When conversion of the ring species cyclo[C(CCH3)CHCH(O)CHCH]* to cyclo[C(CCH2)CHCH(O)CHCH]* with release of H* onto Ru(10-11) is calculated with rev-vdW-DF2, the C-H distance in the transition state (breaking bond) is 1.53 Å, the magnitude of the transition state's imaginary frequency (rigid slab) is 857 cm-1, the net Bader charge on the adsorbate in the transition state is -1.21 e and the zero-point correction to the forward barrier is -0.10 eV.
We ran rev-vdW-DF2 on the H-transfer step from adsorbed CH4 to the Rh(111) surface, CH4* → CH3* + H* and found that its C-H distance in the transition state (breaking bond) is 1.55 Å, its magnitude of the transition state's imaginary frequency (rigid slab) is 901 cm-1, its net Bader charge on the adsorbate in the transition state is -0.01 e and its zero-point correction to the forward barrier is -0.13 eV.
When the reaction Ir(acac)* → Ir(CH3C(O)CC(CH3)O)* + H* on Ir(111) (acac: acetylacetonate) is calculated with rev-vdW-DF2, the C-H distance in the transition state (breaking bond) is 1.50 Å, the magnitude of the transition state's imaginary frequency (rigid slab) is 804 cm-1, the net Bader charge on the adsorbate in the transition state is -0.28 e and the zero-point correction to the forward barrier is -0.15 eV.
We ran rev-vdW-DF2 on the reaction CH3C(CH2)CH2* → CH3C(CH)CH2* + H* on Mo(321) and found that its C-H distance in the transition state (breaking bond) is 1.50 Å, its magnitude of the transition state's imaginary frequency (rigid slab) is 894 cm-1, its net Bader charge on the adsorbate in the transition state is -1.04 e and its zero-point correction to the forward barrier is -0.18 eV.